Simulation summary

According to r²SCAN+rVV10, the band of the C-H stretch of CH3 bonded to N (the lower in wavenumber of 2 such; one mode per cell) at the reacting site after the step SiMe3(NMe2) → SiMe3* + NMe2* on O/Mo(110) (2×1), 0.5 ML in threefold hollow sites (1.1 nm² cell) (remark: the product may have lower forms) has a mean length of the stretching bonds of 1.109 Å and a Cartesian force constant between the bond's two atoms (along the bond) of 24.4 eV/Å².
At the r²SCAN level, a pair made of a native C interstitial and a substitutional P impurity at the C site (C_i–P_C) in 4H-silicon carbide (on the quasi-cubic site of C, net spin 0 μB at charge +3 and 1 μB at charge +2, in a metastable form at charge +3) (remark: it has rearranged away from the named sites; the pair isn't bound at some charges; the carrier changes its orbital on the way; one vibration describes it poorly; one charge would lose its carrier to a band; such barriers missed their lab check, and real ones can be far lower) shows a Marcus capture barrier (electron capture at charge +3) of 1.53 eV, a classical capture barrier from the configuration-coordinate curves (hole capture at charge +2) of 0.27 eV and a Marcus capture barrier (hole capture at charge +2) of 0.17 eV.
At the CCSD(T)//ωB97X-D3(BJ) level, the silylation channel of the gas-phase GaF3 + SiHCl3 reaction leading to Ga(SiCl3)F2 + HF (remark: not checked against measurements) shows a reaction enthalpy at 298 K of 49.7 kJ/mol.
At the rev-vdW-DF2//r²SCAN+rVV10 level, the etch step (*N)SiF3 + HF(g) + H2O(g) → *NH + H2O(g) + SiF4(g) (HF breaking the last Si-N back bond, with H2O as the proton's relay; once the site has reacted with 2 HF) on β-Si3N4(0001) with surface group densities of 6.0 nm⁻² for OH and 6.0 nm⁻² for NH (1.50 nm² cell) (remark: r2SCAN+rVV10 missed its lab check on barriers; the adsorbed state has already changed a bond; the reference surface relaxed to a lower form; the surface is metastable, as it has a lower form) shows an activation barrier (from the adsorbed state) of 1.26 eV.
According to r²SCAN+rVV10, a single W adatom on Ru(0001) with Ti in a quarter of its top layer (remark: not checked against measurements; the added element's arrangement is assumed) has a hopping diffusion barrier in the easiest direction of 1.820 eV.
At the r²SCAN with a full core hole level, an O atom (neighbours In at 2.09 Å (which has 5 O), In at 2.11 Å (6 O), In at 2.15 Å (6 O)) in amorphous In-Zn mixed oxide with a molar In-to-Zn ratio of 5:1 (defect-free, quenched sample 4, 1 eV broadening, energy scale calibrated to ZnO's measured peak) (remark: not checked against measurements; a learned potential made the glass) shows a peak cross-section of the O K-edge absorption (1st of 3 peaks) of 0.88 Mb, a peak cross-section of the O K-edge absorption (2nd of 3 peaks) of 0.77 Mb and a peak cross-section of the O K-edge absorption (3rd of 3 peaks) of 0.83 Mb.
According to r²SCAN, a pair made of a missing O atom and a substitutional Al impurity at the Y site (VO–AlY) in bixbyite yttrium oxide (charge +1, C1 symmetry, atom: the defect's Al, with 4 O as neighbours) has a single-atom (Einstein) wavenumber (stiffest axis, with all other atoms held) of 442 cm-1, a single-atom (Einstein) wavenumber (middle axis, with all other atoms held) of 424 cm-1 and a single-atom (Einstein) wavenumber (softest axis, with all other atoms held) of 391 cm-1.
At the r²SCAN level, GaAs (F-43m) with Ca on 1.56% of the Ga sites (3.4×10²⁰ cm⁻³) (periodic array of neutral dopants, at the undoped r2SCAN lattice, no spin-orbit coupling) (remark: not checked against measurements) shows a Fermi level below the valence band edge (undoped host with as many holes in rigid bands) of 0.143 eV and a density of states at the Fermi level (undoped host with as many holes in rigid bands) of 3.7e+21 per eV per cm³.
According to r²SCAN on r²SCAN+rVV10 geometries, a surface Ga atom (bonded to 3 N, and to C of the adsorbate; 0.1 Å above the adsorbate-free surface's top heavy atom; one of 2 alike) beside reacted AlMe3 (split into CH3Al (on Ga and N) and 2 × CH3 (on Ga)) on bare GaN(10-10) (coverage 1.01 per nm²) (remark: other products may be lower) has a Bader charge of Ga (ground state) of 1.48 e and a Bader charge of Ga (with the core hole, counting its charge) of 1.78 e.
According to RPBE//rev-vdW-DF2, Al(CH3CH(CH2)CH3)Cl* → AlCl* + CH3CH(CH2)CH3* on the Al-terminated Ni2Al3(10-11) surface (remark: this method puts whole depositions too far uphill) has a reaction energy (each species adsorbed separately) of -0.56 eV.
At the HISS level, interstitial oxygen near the interface between Si4O5N2 and Si(001) (0.1 Å into the amorphous Si4O5N2 from interface 1, bonded to 2 Si at charge 0, bonded to 2 Si at charge -2, Fermi level at the VBM of Si, against O2 molecules) (remark: one site in one model; its rebonding leaves an atom further out short of a bond; not checked against measurements) shows a formation energy (charge -1) of 0.15 eV and a formation energy (charge -2) of 1.18 eV.
At the r²SCAN level, Ge at the Cu(111)/Ta2N(0001) coincidence interface (trigonal Ta2N, Ta-terminated) (substituting on the most compressed Cu site, one solute atom per 0.72 nm², matched at 13:9 surface cells, rotated by 13.9°, Ta2N strained by -1.2% and -1.2%) (remark: not checked against measurements; an idealized interface, with no sites tried inside the Ta2N) shows a segregation energy from a substitutional site in bulk Cu (negative if bound) of -0.22 eV.
At the HSE level, a V_O–F pair near the orthorhombic Hf0.5Zr0.5O2(100)/amorphous SiO2 heterointerface (5.7 Å into the amorphous SiO2 from interface 1) (remark: one site in one model; not checked against measurements) shows a binding energy (positive if bound) relative to a free F atom (charge 0 before and after) of 4.48 eV and a binding energy (positive if bound) relative to a free F atom (Fermi level at the CBM of orthorhombic Hf0.5Zr0.5O2) of 4.85 eV.
At the ωB97M-V/SMD//B3LYP-D4 level, cleavage of the Si–O bond in Si(CH3)(OH)2-OSiH3, a molecular model of low-k organosilicate glass, by aqueous HF (no further explicit waters, etchant at 1 mol/L, associative path) (remark: this method missed its lab check) shows a Gibbs energy of the reactant complex relative to the separated reactants (25 °C) of 4.5 kJ/mol, a Gibbs energy of the first transition state relative to the separated reactants (Si-F forms and H transfer, 25 °C) of 96.6 kJ/mol, a Gibbs energy of the intermediate relative to the separated reactants (adduct, 25 °C) of 52.4 kJ/mol, a Gibbs energy of the second transition state relative to the separated reactants (Si-O breaks and H transfer, 25 °C) of 94.7 kJ/mol and a Gibbs energy of the product complex relative to the separated reactants (25 °C) of -10.5 kJ/mol.
According to r²SCAN, N on O's site with added H near the interface of amorphous SiO2 on amorphous InGaZnO4 (1.1 Å into the amorphous InGaZnO4 from interface 2) (remark: one site in one model; not checked against measurements) has a passivation reaction energy (negative if exothermic) exchanging atoms with H2 molecules (Fermi level at mid-gap of amorphous InGaZnO4) of -2.07 eV.
At the r²SCAN level, an extra Rh atom in borosilicate glass with four B to 15 Si (mean over cells' lowest sites) (remark: not checked against measurements; the glass is a bond-switching model; inside a band) shows a transition level above valence band (+3/+2) of -1.40 eV.
At the DFT-LDA level, Pca2₁ HfO2 with Ba on 6.25% and Nb on 12.5% of the cation sites (stress-free, one quasi-random Hf26Nb4Ba2O64 cell, single domain, axis 1 the long one and 3 along the polarization as counted from fluorite) (remark: not checked against measurements) shows an elastic constant C44 of 88 GPa, an elastic constant C55 of 87 GPa and an elastic constant C66 of 117 GPa.
At the rev-vdW-DF2 level, CH3OH(ads) → CH3O(ads) + H(ads) on acetylacetonate-covered Rh(211) (1.7 ligands/nm²) (1.78 nm² cell, acac: acetylacetonate) (remark: this method missed its lab check on clean surfaces' barriers; the barrier may be too high, as the path starts above the reactants' lowest state; any barrier to entering the layer is left out) shows an energy of the transition state relative to the gas-phase reactant of -0.23 eV.
According to r²SCAN+rVV10, the AbBcBbA BcCaCcB → AbBcBbA CaAbAaC interlayer slide in parallel bilayer MoSi2N4 (at -2% biaxial strain, sites lettered from the bottom, anions in capitals) (remark: not checked against measurements) has a lattice constant (fixed at the lone layer's with this strain) of 2.833 Å, a change in the electrostatic potential step (vacuum above minus below) of -206.0 mV, a switchable 2D polarization (half the magnitude of the change in the vertical dipole per area) of 0.912 pC/m, an interlayer binding energy of 26.71 meV/Å², a sliding barrier of 10.73 meV per unit cell and a sliding barrier per area of 1.544 meV/Å².
At the RPBE//r²SCAN+rVV10 level, the reaction Zn (adatom) + In (top layer) → Zn (top layer) + In (adatom) (incorporation of an adatom) on clean InP(110) surface (1.47 nm² cell) (remark: not checked against measurements) shows an incorporation energy (negative if favourable) of -0.64 eV.
According to r²SCAN, an O atom (bonded to 1 In and 2 Ga; 3.60 Å from the defect) at an O vacancy holding one H (charge -1; as H on metal; the missing O was bonded to 1 In and 2 Ga; nearest metals Ga at 1.5 Å, In at 1.6 Å, Ga at 2.3 Å, Ga at 3.3 Å and In at 3.4 Å) in amorphous In-Ga mixed oxide with a molar In-to-Ga ratio of 1:2 (remark: not checked against measurements; a learned potential made the glass; metals trap two of the electrons, and in HSE06 such forms are almost never as stable as charge +1; without the cell's charged background, about 0.2 eV higher per unit of positive charge; with the core hole its sign may differ) has an initial-state O 1s binding-energy shift (relative to its element's mean in the defect-free film) of 0.00 eV and an initial-state O 1s binding-energy shift (relative to the same atom without the defect) of -0.04 eV.
At the rev-vdW-DF2//r²SCAN+rVV10 level, the ligand transfer Cl* + Al(CH3)3 → CH3* + AlCl(CH3)2, which hands CH3 to a top La atom (originally bonded to 8 Cl) on LaCl3(10-10) (1.96 nm² cell) (remark: not checked against measurements) shows an adsorption energy before reaction (negative if bound) of -0.82 eV, a reaction energy (from the separated reactants to the separated products) of 0.99 eV, a reaction energy (from the separated reactants to the adsorbed products, before desorption) of 0.53 eV and a desorption energy of the gaseous product of 0.46 eV.
According to HSE, Fe on Si's site in zinc-blende SiGe (F-43m) (an ordered alloy, charge 0, spin 2, about C3v symmetry, nucleus: Si with 4 Ge at 2.40 to 2.42 Å, 3.88 Å from the atom with the most spin, mean of 3 alike) (remark: the isotropic part lacks core polarization) has a principal ²⁹Si hyperfine value (smallest in size) of -2.85 MHz, a principal ²⁹Si hyperfine value (middle in size) of -2.92 MHz and a principal ²⁹Si hyperfine value (largest in size) of -3.16 MHz.
At the PBEsol ΔSCF on HSE06 geometries level, an O atom (bonded to 1 H at 0.99 Å, 1 Ga at 1.91 Å and 1 Zn at 1.98 Å; bonded to the added H; 1.5 Å into the amorphous InGaZnO4 from the interface) at Fe on Ga's site with added H (charge +1; spin moment 5 μB; 1.6 Å into the amorphous InGaZnO4 from the interface) in a stack of amorphous Al2O3 on an amorphous InGaZnO4 substrate (remark: atoms' shifts narrowly missed their lab check; one small model of the interface) shows an initial-state part of the O 1s shift (relative to the mean line inside the amorphous InGaZnO4 without the defect) of 0.74 eV and a final-state (screening) part of the O 1s shift (relative to the mean line inside the amorphous InGaZnO4 without the defect) of 0.92 eV.